| Compound | Symmetry | Case | Method | Remark | Result |
|---|---|---|---|---|---|
| Pd2Al3 | P-3m1 | D513 structure, in shear on (0001) along [-12-10], other stresses relaxed | r2SCAN | the indices depend on the axes' setting, which may be turned 180° about c from the usual one | distance between the Al-Al neighbours that the load stretches most (at 0% shear strain) 2.860 Å; distance between the Al-Al neighbours that the load stretches most (at 1.4% shear strain) 2.883 Å; distance between the Al-Al neighbours that the load stretches most (at 3.5% shear strain) 2.921 Å; distance between the Al-Al neighbours that the load stretches most (at 7% shear strain) 2.991 Å; distance between the Al-Al neighbours that the load stretches most (at 10.5% shear strain) 3.072 Å; distance between the Al-Al neighbours that the load stretches most (at 14% shear strain) 3.182 Å |
| Ti2AlC | P63/mmc | MAX-phase structure, in tension along [2-1-10], other stresses relaxed | r2SCAN | - | distance between the Al-Al neighbours that the load stretches most (at 12.5% tensile strain) 3.436 Å; distance between the Al-Al neighbours that the load stretches most (at 15% tensile strain) 3.513 Å; distance between the Al-Al neighbours that the load stretches most (at 17.5% tensile strain) 3.589 Å; distance between the Al-Al neighbours that the load stretches most (at 20% tensile strain) 3.666 Å; distance between the Al-Al neighbours that the load stretches most (at 21.2% tensile strain) 3.704 Å; distance between the Al-Al neighbours that the load stretches most (at 22.5% tensile strain) 3.742 Å |